- alpha-elemental bismuth, under uniaxial strain of +1.5% in the [11̄00] direction: PW91 energy relative to the unstrained structure 1.089 meV atom⁻¹, tension-positive uniaxial stress 0.651 GPa